rev-vdW-DF2//r2SCAN+rVV10 run on Cl-covered TiN(100) at a coverage of 16.8 Cl atoms/nm², starting from the clean surface, reaction HCl(g) → Cl(surface) + 1/2 H2(g), periodic surface cell, 0.71 nm² in area (remark: not checked against measurements; a rebuilt layer, which a real surface needn't reach; the slab may be too thin) finished: mean energy change of the reaction on going from zero to this coverage = -0.67 eV
r2SCAN+rVV10 run on originally adsorbate-free amorphous HfO2 following oxygen-to-fluorine exchange (0.8 O removed per nm², 2 F added per O removed), periodic surface cell, 1.20 nm² in area (remark: one patch of a glass that a learned potential made) finished: no. of broken back bonds (whole cell) = 0.0
ωB97X-D3(BJ) run on the gas-phase oxidative addition Pt(CH3)2(cod) + NH3 → PtH(CH3)2(NH2)(cod), cod: 1,5-cyclooctadiene finished: entropy of activation at 298 K and 1 bar (singlet pathway, from separated reactants) = -149.7 J/(mol K), ΔZPE‡ (singlet, relative to separated reactants) = -0.1 kJ mol⁻¹
ωB97M(2)//PBE0-D3(BJ) run on gas-phase reaction Ru(MeCp)(dmpd) → Ru(dmpd) + MeCp, dmpd: 2,4-dimethylpentadienyl (remark: not checked against measurements; far from the other functionals) finished: enthalpy of bond dissociation at 298 K = 573.4 kJ mol⁻¹
ωB97M-V//ωB97X-D3(BJ) run on gaseous SeOCl, name: chlorooxoselenium (remark: not checked against measurements) finished: IP_vert = 9.73 eV, adiabatic ionization potential = 9.57 eV, VEA = 1.81 eV
r²SCAN run on amorphous InGaZnO_x (In/Ga/Zn molar ratio 5/1/3), In atom (bonded to 5 O and 1 H; to 5 O without the defect; 2.29 Å from the defect) at interstitial H (charge -1; as H on metal; nearest metals In at 2.0 Å, In at 2.1 Å, In at 2.3 Å, Zn at 2.8 Å and Ga at 3.4 Å) (remark: not checked against measurements; a learned potential made the glass; usually not the lowest form at this charge; without the cell's charged background, about 0.2 eV higher per unit of positive charge; with the core hole its sign may differ) finished: In 1s binding energy shift without final-state effects, relative to the In average in the defect-free film = 0.53 eV, initial-state In 1s core-level binding energy shift relative to the same atom in the defect-free structure = 0.23 eV
detailed balance with unit sticking on optB88-vdW//rev-vdW-DF2 run on ZnCl2 adsorbate on Ir(111) (remark: the same calculation in rev-vdW-DF2 missed its lab check on binding energies) finished: log₁₀ of the desorption rate coefficient in s⁻¹ at 200 °C = -2.3, log₁₀ of the desorption rate coefficient in s⁻¹ at 300 °C = 0.8, log₁₀ of the desorption rate coefficient in s⁻¹ at 400 °C = 2.9
ωB97M-V//ωB97X-D3(BJ) run on gaseous IrF3(OH)⁻, triplet, anion of: trifluoro(hydroxo)iridium (remark: the singlet is spin-contaminated, so the true gap is probably about twice this) finished: S–T gap E_singlet − E_triplet (without ZPVE) = 0.35 eV